a-Ga2O3, O atom (bonded to 3 Ga; 2.38 Å from the defect) at interstitial H (charge -1; as a hydroxyl; nearest metals Ga at 2.4 Å, Ga at 2.4 Å, Ga at 2.8 Å, Ga at 3.0 Å and Ga at 3.3 Å) by r²SCAN (remark: not checked against measurements; a learned potential made the glass; metals trap two of the electrons, and in HSE06 such forms are almost never as stable as charge +1; includes a lasting rearrangement of the glass; without the cell's charged background, about 0.2 eV higher per unit of positive charge; with the core hole its sign may differ) -> O 1s binding energy shift without final-state effects, relative to the O average in the defect-free film 0.16 eV, initial-state contribution to the O 1s binding energy shift, referenced to the same atom with no defect present 0.07 eV
amorphous indium gallium zinc oxide with an atomic ratio of In:Ga:Zn = 2:1:1, O atom (bonded to 1 Ga and 2 Zn; 3.82 Å from the defect) at an O vacancy (charge +2; the missing O was bonded to 3 In; nearest metals In at 2.2 Å, In at 2.5 Å, Ga at 2.7 Å, Zn at 2.7 Å and Zn at 2.8 Å) by r²SCAN (remark: not checked against measurements; a learned potential made the glass; includes a lasting rearrangement of the glass; without the cell's charged background, about 0.2 eV higher per unit of positive charge; with the core hole its sign may differ) -> O 1s binding energy shift without final-state effects, relative to the O average in the defect-free film -0.52 eV, initial-state contribution to the O 1s binding energy shift, referenced to the same atom with no defect present 0.15 eV
amorphous indium gallium zinc oxide with an atomic ratio of In:Ga:Zn = 1:1:2, O atom (bonded to 2 In and 1 Zn; to 2 In and 2 Zn without the defect; 1.64 Å from the defect) at interstitial H (charge -1; as a hydroxyl; nearest metals In at 2.5 Å, In at 2.6 Å, Zn at 2.6 Å, Zn at 2.8 Å and In at 2.9 Å) by r²SCAN (remark: not checked against measurements; a learned potential made the glass; metals trap two of the electrons, and in HSE06 such forms are almost never as stable as charge +1; without the cell's charged background, about 0.2 eV higher per unit of positive charge; with the core hole its sign may differ) -> O 1s binding energy shift without final-state effects, relative to the O average in the defect-free film -0.49 eV, initial-state contribution to the O 1s binding energy shift, referenced to the same atom with no defect present -0.18 eV
amorphous InGaZnO4, O atom (bonded to 1 In, 2 Ga and 1 Zn; 3.16 Å from the defect) at an O vacancy (charge 0; the missing O was bonded to 2 In and 1 Ga; nearest metals Ga at 1.7 Å, In at 1.9 Å, In at 2.7 Å, In at 3.5 Å and In at 3.6 Å) by r²SCAN (remark: not checked against measurements; a learned potential made the glass; with the core hole its sign may differ) -> O 1s binding energy shift without final-state effects, relative to the O average in the defect-free film 0.07 eV, initial-state contribution to the O 1s binding energy shift, referenced to the same atom with no defect present 0.14 eV
amorphous indium gallium zinc oxide with an atomic ratio of In:Ga:Zn = 3:1:1, O atom (bonded to 3 In; 3.80 Å from the defect) at an O vacancy (charge +2; the missing O was bonded to 3 In; nearest metals In at 2.1 Å, In at 2.2 Å, In at 2.3 Å, In at 3.2 Å and In at 3.3 Å) by r²SCAN (remark: not checked against measurements; a learned potential made the glass; without the cell's charged background, about 0.2 eV higher per unit of positive charge; with the core hole its sign may differ) -> O 1s binding energy shift without final-state effects, relative to the O average in the defect-free film -0.05 eV, initial-state contribution to the O 1s binding energy shift, referenced to the same atom with no defect present -0.01 eV
amorphous In-Zn-O with In:Zn = 1:3, O atom (bonded to 3 In and 1 Zn; 3.03 Å from the defect) at an O vacancy holding two H (charge 0; as two H on metals; the missing O was bonded to 1 In and 3 Zn; nearest metals Zn at 1.9 Å, Zn at 2.1 Å, Zn at 2.2 Å, In at 2.3 Å and Zn at 3.0 Å) by r²SCAN (remark: not checked against measurements; a learned potential made the glass; with the core hole its sign may differ) -> O 1s binding energy shift without final-state effects, relative to the O average in the defect-free film -0.29 eV, initial-state contribution to the O 1s binding energy shift, referenced to the same atom with no defect present 0.07 eV
amorphous indium gallium zinc oxide with an atomic ratio of In:Ga:Zn = 4:2:3, O atom (bonded to 2 In and 2 Zn; 3.28 Å from the defect) at interstitial H (charge +1; as a hydroxyl; nearest metals Ga at 2.5 Å, In at 2.5 Å, In at 2.6 Å, Ga at 2.7 Å and In at 2.8 Å) by r²SCAN (remark: not checked against measurements; a learned potential made the glass; without the cell's charged background, about 0.2 eV higher per unit of positive charge; with the core hole its sign may differ) -> O 1s binding energy shift without final-state effects, relative to the O average in the defect-free film -0.44 eV, initial-state contribution to the O 1s binding energy shift, referenced to the same atom with no defect present 0.09 eV
amorphous In-Ga-O with In:Ga = 1:1, O atom (bonded to 2 In and 1 Ga; 2.37 Å from the defect) at an O vacancy holding one H (charge +1; as H on metal; the missing O was bonded to 4 In; nearest metals In at 2.2 Å, In at 2.3 Å, In at 2.4 Å, In at 2.5 Å and In at 3.7 Å) by r²SCAN (remark: not checked against measurements; a learned potential made the glass; without the cell's charged background, about 0.2 eV higher per unit of positive charge; with the core hole its sign may differ) -> O 1s binding energy shift without final-state effects, relative to the O average in the defect-free film -0.28 eV, initial-state contribution to the O 1s binding energy shift, referenced to the same atom with no defect present 0.10 eV
amorphous indium gallium zinc oxide with an atomic ratio of In:Ga:Zn = 1:3:2, O atom (bonded to 1 In and 2 Ga; 3.36 Å from the defect) at an O vacancy holding two H (charge +2; as one H on metal and a hydroxyl; the missing O was bonded to 2 In, 1 Ga and 1 Zn; nearest metals Ga at 1.7 Å, In at 2.2 Å, Zn at 2.6 Å, In at 2.7 Å and Ga at 3.7 Å) by r²SCAN (remark: not checked against measurements; a learned potential made the glass; without the cell's charged background, about 0.2 eV higher per unit of positive charge; with the core hole its sign may differ) -> O 1s binding energy shift without final-state effects, relative to the O average in the defect-free film 0.02 eV, initial-state contribution to the O 1s binding energy shift, referenced to the same atom with no defect present 0.25 eV
amorphous indium gallium zinc oxide with an atomic ratio of In:Ga:Zn = 10:1:1, O atom (bonded to 4 In; 3.39 Å from the defect) at interstitial H (charge -1; as a hydroxyl; nearest metals In at 2.6 Å, Ga at 2.7 Å, In at 2.7 Å, In at 2.7 Å and In at 2.8 Å) by r²SCAN (remark: not checked against measurements; a learned potential made the glass; it may ionize in a larger cell; metals trap two of the electrons, and in HSE06 such forms are almost never as stable as charge +1; without the cell's charged background, about 0.2 eV higher per unit of positive charge; with the core hole its sign may differ) -> O 1s binding energy shift without final-state effects, relative to the O average in the defect-free film 0.51 eV, initial-state contribution to the O 1s binding energy shift, referenced to the same atom with no defect present 0.20 eV
amorphous Ga-Zn-O with Ga:Zn = 5:1, O atom (neighbours Ga at 1.85 Å (which has 4 O), Ga at 1.92 Å (4 O), Ga at 1.99 Å (4 O); 2.22 Å from the defect) at an O vacancy (charge +2; the missing O was bonded to 4 Ga; nearest metals Ga at 1.9 Å, Ga at 2.1 Å, Ga at 2.2 Å, Ga at 2.4 Å and Ga at 3.6 Å) by r²SCAN (remark: not checked against measurements; a learned potential made the glass; without the cell's charged background, about 0.2 eV higher per unit of positive charge; with the core hole its sign may differ) -> O 1s binding energy shift without final-state effects, relative to the O average in the defect-free film 1.04 eV, initial-state contribution to the O 1s binding energy shift, referenced to the same atom with no defect present 1.13 eV
amorphous In-Ga-Zn oxide (In:Ga:Zn = 1:3:6), O atom (bonded to 1 In and 3 Zn; 2.97 Å from the defect) at interstitial H (charge +1; as a hydroxyl; nearest metals Zn at 2.4 Å, Ga at 2.5 Å, Zn at 2.6 Å, Zn at 2.8 Å and Zn at 2.9 Å) by r²SCAN (remark: not checked against measurements; a learned potential made the glass; without the cell's charged background, about 0.2 eV higher per unit of positive charge; with the core hole its sign may differ) -> O 1s binding energy shift without final-state effects, relative to the O average in the defect-free film 0.10 eV, initial-state contribution to the O 1s binding energy shift, referenced to the same atom with no defect present 0.06 eV
amorphous indium gallium zinc oxide with an atomic ratio of In:Ga:Zn = 5:1:3, O atom (bonded to 3 In and 1 Zn; 3.21 Å from the defect) at an O vacancy holding two H (charge 0; as two H on metals; the missing O was bonded to 2 In and 1 Zn; nearest metals In at 2.1 Å, In at 2.1 Å, Zn at 2.2 Å, In at 3.2 Å and Zn at 3.2 Å) by r²SCAN (remark: not checked against measurements; a learned potential made the glass; with the core hole its sign may differ) -> O 1s binding energy shift without final-state effects, relative to the O average in the defect-free film -0.12 eV, initial-state contribution to the O 1s binding energy shift, referenced to the same atom with no defect present 0.01 eV
amorphous Ga-Zn-O with Ga:Zn = 1:1, O atom (bonded to 2 Ga and 1 Zn; 3.25 Å from the defect) at interstitial H (charge +1; as a hydroxyl; nearest metals Ga at 2.4 Å, Ga at 2.5 Å, Ga at 2.5 Å, Zn at 2.6 Å and Zn at 2.7 Å) by r²SCAN (remark: not checked against measurements; a learned potential made the glass; without the cell's charged background, about 0.2 eV higher per unit of positive charge; with the core hole its sign may differ) -> O 1s binding energy shift without final-state effects, relative to the O average in the defect-free film 0.40 eV, initial-state contribution to the O 1s binding energy shift, referenced to the same atom with no defect present 0.17 eV
amorphous Ga-Zn-O with Ga:Zn = 1:5, O atom (bonded to 1 Ga and 2 Zn; 2.78 Å from the defect) at an O vacancy holding two H (charge 0; as two H on metals; the missing O was bonded to 2 Ga and 1 Zn; nearest metals Ga at 1.7 Å, Zn at 1.9 Å, Ga at 2.9 Å, Zn at 3.4 Å and Zn at 3.6 Å) by r²SCAN (remark: not checked against measurements; a learned potential made the glass; includes a lasting rearrangement of the glass; with the core hole its sign may differ) -> O 1s binding energy shift without final-state effects, relative to the O average in the defect-free film -0.58 eV, initial-state contribution to the O 1s binding energy shift, referenced to the same atom with no defect present -0.38 eV
amorphous In-Zn-O with In:Zn = 5:1, O atom (bonded to 3 In and 1 Zn; 2.93 Å from the defect) at an O vacancy (charge 0; the missing O was bonded to 4 In; nearest metals In at 2.1 Å, In at 2.2 Å, In at 2.6 Å, In at 2.7 Å and Zn at 3.3 Å) by r²SCAN (remark: not checked against measurements; a learned potential made the glass; the structure isn't a minimum in HSE06; with the core hole its sign may differ) -> O 1s binding energy shift without final-state effects, relative to the O average in the defect-free film 0.35 eV, initial-state contribution to the O 1s binding energy shift, referenced to the same atom with no defect present 0.00 eV
amorphous indium gallium zinc oxide with an atomic ratio of In:Ga:Zn = 3:1:2, O atom (bonded to 1 In, 1 Ga and 2 Zn; to 1 In and 2 Zn without the defect; 3.63 Å from the defect) at interstitial H (charge +1; as a hydroxyl; nearest metals In at 2.5 Å, Zn at 2.5 Å, Zn at 2.5 Å, Ga at 2.7 Å and Ga at 3.0 Å) by r²SCAN (remark: not checked against measurements; a learned potential made the glass; without the cell's charged background, about 0.2 eV higher per unit of positive charge; with the core hole its sign may differ) -> O 1s binding energy shift without final-state effects, relative to the O average in the defect-free film 0.41 eV, initial-state contribution to the O 1s binding energy shift, referenced to the same atom with no defect present 0.88 eV
amorphous indium gallium zinc oxide with an atomic ratio of In:Ga:Zn = 2:2:1, O atom (bonded to 1 In, 1 Ga and 2 Zn; to 1 Ga and 2 Zn without the defect; 3.88 Å from the defect) at interstitial H (charge -1; as H on metal; nearest metals Zn at 1.6 Å, In at 1.9 Å, In at 3.0 Å, Zn at 3.3 Å and Zn at 3.3 Å) by r²SCAN (remark: not checked against measurements; a learned potential made the glass; usually not the lowest form at this charge; includes a lasting rearrangement of the glass; without the cell's charged background, about 0.2 eV higher per unit of positive charge; with the core hole its sign may differ) -> O 1s binding energy shift without final-state effects, relative to the O average in the defect-free film -0.26 eV, initial-state contribution to the O 1s binding energy shift, referenced to the same atom with no defect present 0.29 eV
amorphous In-Ga-O with In:Ga = 3:1, O atom (bonded to 1 In and 2 Ga; to 2 In and 1 Ga without the defect; 2.91 Å from the defect) at interstitial H (charge -1; as a hydroxyl; nearest metals In at 2.6 Å, In at 2.6 Å, In at 2.7 Å, Ga at 2.8 Å and Ga at 2.9 Å) by r²SCAN (remark: not checked against measurements; a learned potential made the glass; it may ionize in a larger cell; metals trap two of the electrons, and in HSE06 such forms are almost never as stable as charge +1; without the cell's charged background, about 0.2 eV higher per unit of positive charge; with the core hole its sign may differ) -> O 1s binding energy shift without final-state effects, relative to the O average in the defect-free film 0.07 eV, initial-state contribution to the O 1s binding energy shift, referenced to the same atom with no defect present -0.24 eV
amorphous In-Ga-Zn oxide (In:Ga:Zn = 1:2:1), O atom (bonded to 1 In, 1 Ga and 1 Zn; 2.99 Å from the defect) at an O vacancy holding two H (charge 0; as two H on metals; the missing O was bonded to 1 Ga and 3 Zn; nearest metals Zn at 1.7 Å, Zn at 1.9 Å, Zn at 1.9 Å, Ga at 2.4 Å and In at 3.5 Å) by r²SCAN (remark: not checked against measurements; a learned potential made the glass; includes a lasting rearrangement of the glass; with the core hole its sign may differ) -> O 1s binding energy shift without final-state effects, relative to the O average in the defect-free film 0.23 eV, initial-state contribution to the O 1s binding energy shift, referenced to the same atom with no defect present 0.10 eV
amorphous In-Zn oxide (In:Zn = 1:2), O atom (bonded to 3 Zn; 3.77 Å from the defect) at interstitial H (charge -1; as a hydroxyl; nearest metals Zn at 2.5 Å, Zn at 2.5 Å, In at 2.5 Å, Zn at 2.6 Å and Zn at 2.8 Å) by r²SCAN (remark: not checked against measurements; a learned potential made the glass; metals trap two of the electrons, and in HSE06 such forms are almost never as stable as charge +1; without the cell's charged background, about 0.2 eV higher per unit of positive charge; with the core hole its sign may differ) -> O 1s binding energy shift without final-state effects, relative to the O average in the defect-free film -0.09 eV, initial-state contribution to the O 1s binding energy shift, referenced to the same atom with no defect present 0.19 eV
amorphous indium gallium zinc oxide with an atomic ratio of In:Ga:Zn = 5:1:6, O atom (bonded to 3 In and 1 Zn; 3.32 Å from the defect) at interstitial H (charge -1; as H on metal; nearest metals In at 1.9 Å, Zn at 1.9 Å, Zn at 2.4 Å, In at 2.5 Å and Ga at 3.2 Å) by r²SCAN (remark: not checked against measurements; a learned potential made the glass; usually not the lowest form at this charge; without the cell's charged background, about 0.2 eV higher per unit of positive charge; with the core hole its sign may differ) -> O 1s binding energy shift without final-state effects, relative to the O average in the defect-free film -0.27 eV, initial-state contribution to the O 1s binding energy shift, referenced to the same atom with no defect present -0.13 eV
amorphous In-Ga-O with In:Ga = 1:2, O atom (bonded to 1 In and 2 Ga; 3.73 Å from the defect) at an O vacancy (charge 0; the missing O was bonded to 2 In and 2 Ga; nearest metals Ga at 1.8 Å, In at 1.8 Å, Ga at 2.2 Å, In at 2.8 Å and Ga at 3.5 Å) by r²SCAN (remark: not checked against measurements; a learned potential made the glass; includes a lasting rearrangement of the glass; with the core hole its sign may differ) -> O 1s binding energy shift without final-state effects, relative to the O average in the defect-free film 0.09 eV, initial-state contribution to the O 1s binding energy shift, referenced to the same atom with no defect present -0.33 eV
amorphous indium gallium zinc oxide with an atomic ratio of In:Ga:Zn = 2:3:1, O atom (bonded to 2 In, 1 Ga and 1 Zn; 3.64 Å from the defect) at interstitial H (charge +1; as a hydroxyl; nearest metals Ga at 2.4 Å, Ga at 2.5 Å, Ga at 2.8 Å, Ga at 2.8 Å and In at 3.2 Å) by r²SCAN (remark: not checked against measurements; a learned potential made the glass; without the cell's charged background, about 0.2 eV higher per unit of positive charge; with the core hole its sign may differ) -> O 1s binding energy shift without final-state effects, relative to the O average in the defect-free film -0.03 eV, initial-state contribution to the O 1s binding energy shift, referenced to the same atom with no defect present 0.02 eV